DFT results

HgGeSe3, freestanding sheet | DFT-PBEsol | average DOS within approximately ±0.2 eV of the Fermi level: 0.502 states/eV per atom